First-principles data

LAK on r2SCAN geometries predicts that a Zn atom (bonded to 4 O; 1.94 Å from the defect) at an O vacancy (charge 0; the missing O was bonded to 1 Ga and 2 Zn; nearest metals Ga at 1.5 Å, Zn at 1.5 Å, Zn at 1.9 Å, Ga at 3.0 Å and Zn at 3.3 Å) in amorphous Ga-Zn oxide (Ga:Zn = 1:2) (remark: such values missed their lab check; a learned potential made the glass; the sign means little, as η is near 1) has a ⁶⁷Zn NQCC (C_Q) of -18.8 MHz.
LAK on r2SCAN geometries predicts that a Zn atom (bonded to 3 O; to 4 O without the defect; 2.54 Å from the defect) at an O vacancy holding one H (charge +1; as H on metal; the missing O was bonded to 1 Ga and 3 Zn; nearest metals Ga at 1.8 Å, Zn at 2.1 Å, Zn at 2.4 Å, Zn at 2.5 Å and In at 3.2 Å) in a-In–Ga–Zn–O with cation ratio In:Ga:Zn = 3:2:1 (remark: such values missed their lab check; a learned potential made the glass) has a ⁶⁷Zn NQCC (C_Q) of 58.8 MHz.
DFT-r2SCAN gives a Zn atom (bonded to 4 O; 3.78 Å from the defect) at an O vacancy holding one H (charge +1; as H on metal; the missing O was bonded to 2 Ga and 1 Zn; nearest metals Ga at 1.8 Å, Zn at 2.0 Å, Ga at 2.8 Å, Ga at 3.5 Å and Ga at 3.6 Å) in amorphous oxide of Ga and Zn in the atomic ratio 1:1 (remark: such values missed their lab check; a learned potential made the glass) a ⁶⁷Zn NQCC (C_Q) of 35.6 MHz and an electric-field-gradient (EFG) asymmetry η of 0.24.
DFT-r2SCAN predicts that a Zn atom (bonded to 4 O and 1 H; to 4 O without the defect; 2.10 Å from the defect) at interstitial H (charge -1; as H on metal; nearest metals Ga at 1.6 Å, Zn at 2.1 Å, Zn at 2.8 Å, Ga at 2.9 Å and Zn at 3.5 Å) in amorphous oxide of Ga and Zn in the atomic ratio 2:1 (remark: such values missed their lab check; a learned potential made the glass; usually not the lowest form at this charge; includes a lasting rearrangement of the glass) has a ⁶⁷Zn NQCC (C_Q) of 38.7 MHz and an electric-field-gradient (EFG) asymmetry η of 0.46.
DFT-r2SCAN predicts that a Zn atom (bonded to 6 O; 3.81 Å from the defect) at an O vacancy (charge 0; the missing O was bonded to 1 In and 3 Zn; nearest metals In at 1.9 Å, Zn at 2.0 Å, Zn at 2.3 Å, Zn at 2.4 Å and In at 2.9 Å) in amorphous oxide of In and Zn in the atomic ratio 1:1 (remark: such values missed their lab check; a learned potential made the glass; it may ionize in a larger cell) has a ⁶⁷Zn NQCC (C_Q) of 8.4 MHz and an electric-field-gradient (EFG) asymmetry η of 0.84.
HSE06 on r2SCAN geometries predicts that a Zn atom (with a share of the trapped electrons; neighbours O at 1.96, 2.00 and 2.17 Å; nearest metal Zn at 2.57 Å; 1.63 Å from the defect) at an O vacancy (charge 0; the missing O was bonded to 4 Zn; nearest metals Zn at 1.6 Å, Zn at 1.8 Å, Zn at 1.9 Å, Zn at 2.6 Å and Ga at 3.5 Å) in amorphous In-Ga-Zn oxide (In:Ga:Zn = 1:3:6) (remark: such values missed their lab check; a learned potential made the glass) has a ⁶⁷Zn NQCC (C_Q) of 20.6 MHz and an electric-field-gradient (EFG) asymmetry η of 0.89.
LAK on r2SCAN geometries gives a Zn atom (bonded to 4 O; 3.28 Å from the defect) at an O vacancy with one H 3.9 Å away (charge -1; as H on metal; the missing O was bonded to 1 In and 3 Zn; the metals nearest to the vacant site are In at 1.7 Å, Zn at 1.8 Å, In at 2.4 Å, In at 2.5 Å and Zn at 3.2 Å) in amorphous oxide of In and Zn in the atomic ratio 1:2 (remark: such values missed their lab check; a learned potential made the glass; it may ionize in a larger cell; metals trap two of the electrons, and in HSE06 such forms are almost never as stable as charge +1; includes a lasting rearrangement of the glass) a ⁶⁷Zn NQCC (C_Q) of -27.7 MHz.
LAK on r2SCAN geometries gives a Zn atom (bonded to 4 O; 3.93 Å from the defect) at interstitial H (charge -1; as H on metal; nearest metals Zn at 1.7 Å, Zn at 1.7 Å, Zn at 2.9 Å, Zn at 3.1 Å and Zn at 3.2 Å) in amorphous oxide of In and Zn in the atomic ratio 1:5 (remark: such values missed their lab check; a learned potential made the glass; usually not the lowest form at this charge) a ⁶⁷Zn NQCC (C_Q) of 19.4 MHz.
LAK on r2SCAN geometries gives a Zn atom (bonded to 5 O; 3.69 Å from the defect) at an O vacancy (charge 0; the missing O was bonded to 1 In and 3 Zn; nearest metals In at 1.7 Å, Zn at 1.8 Å, Zn at 2.1 Å, Zn at 2.5 Å and In at 3.3 Å) in amorphous oxide of In and Zn in the atomic ratio 1:3 (remark: such values missed their lab check; a learned potential made the glass; it may ionize in a larger cell) a ⁶⁷Zn NQCC (C_Q) of 11.9 MHz.
LAK on r2SCAN geometries predicts that a Zn atom (bonded to 5 O; 2.43 Å from the defect) at interstitial H (charge +1; as a hydroxyl; nearest metals Zn at 2.4 Å, Zn at 2.4 Å, Zn at 2.4 Å, Zn at 2.6 Å and In at 2.7 Å) in amorphous In-Ga-Zn oxide (In:Ga:Zn = 1:1:4) (remark: such values missed their lab check; a learned potential made the glass; includes a lasting rearrangement of the glass) has a ⁶⁷Zn NQCC (C_Q) of 22.7 MHz.
HSE06 on r2SCAN geometries gives a Zn atom (with a share of the trapped electrons; neighbours O at 1.94, 2.07 and 2.16 Å; nearest metal Zn at 2.45 Å; 4.13 Å from the defect) at interstitial H (charge -1; as a hydroxyl; nearest metals Zn at 2.5 Å, Zn at 2.6 Å, Zn at 2.7 Å, Zn at 2.8 Å and Zn at 2.9 Å) in amorphous Ga-Zn oxide (Ga:Zn = 1:5) (remark: such values missed their lab check; a learned potential made the glass; metals trap two of the electrons, and in HSE06 such forms are almost never as stable as charge +1; includes a lasting rearrangement of the glass; the sign means little, as η is near 1) a ⁶⁷Zn NQCC (C_Q) of -22.9 MHz and an electric-field-gradient (EFG) asymmetry η of 0.90.
DFT-r2SCAN gives a Zn atom (bonded to 4 O; 3.59 Å from the defect) at interstitial H (charge +1; as a hydroxyl; nearest metals In at 2.5 Å, Zn at 2.5 Å, Zn at 2.5 Å, Ga at 2.8 Å and Zn at 3.1 Å) in glassy InGaZnO4 (remark: such values missed their lab check; a learned potential made the glass) a ⁶⁷Zn NQCC (C_Q) of 20.8 MHz and an electric-field-gradient (EFG) asymmetry η of 0.46.
HSE06 on r2SCAN geometries predicts that a Zn atom (bonded to 4 O; 3.91 Å from the defect) at interstitial H (charge -1; as H on metal; nearest metals In at 1.8 Å, In at 2.3 Å, Ga at 2.4 Å, Ga at 2.7 Å and Ga at 3.1 Å) in amorphous In-Ga-Zn oxide (In:Ga:Zn = 1:3:2) (remark: such values missed their lab check; a learned potential made the glass; usually not the lowest form at this charge; includes a lasting rearrangement of the glass; the sign means little, as η is near 1) has a ⁶⁷Zn NQCC (C_Q) of -24.8 MHz.
LAK on r2SCAN geometries predicts that a Zn atom (bonded to 4 O at 1.89 to 2.16 Å) in amorphous In-Ga-Zn oxide (In:Ga:Zn = 2:1:3) (defect-free, quenched sample 6) (remark: such values missed their lab check; a learned potential made the glass) has a ⁶⁷Zn NQCC (C_Q) of 28.3 MHz.
DFT-r2SCAN gives a Zn atom (bonded to 4 O; 2.37 Å from the defect) at interstitial H (charge -1; as a hydroxyl; nearest metals Zn at 2.4 Å, In at 2.6 Å, In at 2.7 Å, Zn at 2.8 Å and In at 2.9 Å) in amorphous oxide of In and Zn in the atomic ratio 2:1 (remark: such values missed their lab check; a learned potential made the glass; it may ionize in a larger cell; metals trap two of the electrons, and in HSE06 such forms are almost never as stable as charge +1; includes a lasting rearrangement of the glass) a ⁶⁷Zn NQCC (C_Q) of 18.6 MHz and an electric-field-gradient (EFG) asymmetry η of 0.71.
LAK on r2SCAN geometries gives a Zn atom (bonded to 4 O; 3.41 Å from the defect) at an O vacancy holding one H (charge -1; as H on metal; the missing O was bonded to 2 Ga and 1 Zn; nearest metals Ga at 1.4 Å, Ga at 2.1 Å, Zn at 2.6 Å, Ga at 2.9 Å and Ga at 3.1 Å) in a-In–Ga–Zn–O with cation ratio In:Ga:Zn = 1:2:1 (remark: such values missed their lab check; a learned potential made the glass; it may ionize in a larger cell; metals trap two of the electrons, and in HSE06 such forms are almost never as stable as charge +1) a ⁶⁷Zn NQCC (C_Q) of -38.0 MHz.
HSE06 on r2SCAN geometries gives a Zn atom (bonded to 4 O; 3.57 Å from the defect) at interstitial H (charge -1; as H on metal; nearest metals Zn at 1.7 Å, Zn at 1.7 Å, In at 3.2 Å, In at 3.2 Å and Zn at 3.5 Å) in a-In–Ga–Zn–O with cation ratio In:Ga:Zn = 2:1:2 (remark: such values missed their lab check; a learned potential made the glass; usually not the lowest form at this charge) a ⁶⁷Zn NQCC (C_Q) of 22.5 MHz.
DFT-r2SCAN gives a Zn atom (bonded to 4 O; 3.55 Å from the defect) at an O vacancy holding two H (charge 0; as two H on metals; the missing O was bonded to 4 In; nearest metals In at 2.1 Å, In at 2.2 Å, In at 2.5 Å, In at 2.5 Å and Ga at 3.6 Å) in amorphous In-Ga-Zn oxide (In:Ga:Zn = 3:1:2) (remark: such values missed their lab check; a learned potential made the glass) a ⁶⁷Zn NQCC (C_Q) of -11.7 MHz and an electric-field-gradient (EFG) asymmetry η of 0.64.
HSE06 on r2SCAN geometries predicts that a Zn atom (bonded to 4 O; 3.01 Å from the defect) at interstitial H (charge -1; as H on metal; nearest metals In at 1.8 Å, In at 1.9 Å, Zn at 2.7 Å, Zn at 3.0 Å and In at 3.2 Å) in amorphous In-Ga-Zn oxide (In:Ga:Zn = 2:1:1) (remark: such values missed their lab check; a learned potential made the glass; usually not the lowest form at this charge) has a ⁶⁷Zn NQCC (C_Q) of 23.3 MHz.
DFT-r2SCAN gives a Zn atom (bonded to 3 O and 1 H; to 4 O without the defect; 1.96 Å from the defect) at an O vacancy holding two H (charge +2; as one H on metal and a hydroxyl; the missing O was bonded to 1 Ga and 2 Zn; nearest metals Ga at 1.9 Å, Zn at 2.0 Å, Zn at 2.5 Å, Ga at 3.3 Å and Zn at 3.4 Å) in a-In–Ga–Zn–O with cation ratio In:Ga:Zn = 1:1:2 (remark: such values missed their lab check; a learned potential made the glass) a ⁶⁷Zn NQCC (C_Q) of 35.0 MHz and an electric-field-gradient (EFG) asymmetry η of 0.54.
DFT-r2SCAN predicts that a Zn atom (bonded to 4 O; 3.89 Å from the defect) at an O vacancy holding one H (charge -1; as H on metal; the missing O was bonded to 2 In and 1 Ga; nearest metals Ga at 1.6 Å, In at 1.7 Å, In at 2.4 Å, Zn at 3.3 Å and Zn at 3.7 Å) in a-In–Ga–Zn–O with cation ratio In:Ga:Zn = 5:1:6 (remark: such values missed their lab check; a learned potential made the glass; it may ionize in a larger cell; metals trap two of the electrons, and in HSE06 such forms are almost never as stable as charge +1) has a ⁶⁷Zn NQCC (C_Q) of -23.5 MHz and an electric-field-gradient (EFG) asymmetry η of 0.29.
HSE06 on r2SCAN geometries predicts that a Zn atom (bonded to 5 O; 2.64 Å from the defect) at interstitial H (charge +1; as a hydroxyl; nearest metals Ga at 2.3 Å, Ga at 2.4 Å, Zn at 2.5 Å, Zn at 2.6 Å and Ga at 3.1 Å) in a-In–Ga–Zn–O with cation ratio In:Ga:Zn = 1:4:1 (remark: such values missed their lab check; a learned potential made the glass) has a ⁶⁷Zn NQCC (C_Q) of 10.2 MHz.
DFT-r2SCAN predicts that a Zn atom (bonded to 4 O; 3.20 Å from the defect) at interstitial H (charge +1; as a hydroxyl; nearest metals Ga at 2.3 Å, Ga at 2.6 Å, In at 2.7 Å, Zn at 3.2 Å and In at 3.2 Å) in a-In–Ga–Zn–O with cation ratio In:Ga:Zn = 4:1:1 (remark: such values missed their lab check; a learned potential made the glass; the sign means little, as η is near 1) has a ⁶⁷Zn NQCC (C_Q) of -17.1 MHz and an electric-field-gradient (EFG) asymmetry η of 0.92.